First-principles data

Within LAK on r2SCAN geometries, an O atom (bonded to 1 In, 1 Ga and 2 Zn at 1.92 to 2.11 Å) in InGaZnO4 (amorphous, low density, 5.24 g/cm³) (melt-quench model no. 4, without defects) (remark: such values missed their lab check; a learned potential made the glass) is found to have a ¹⁷O quadrupolar coupling constant C_Q of 1.42 MHz.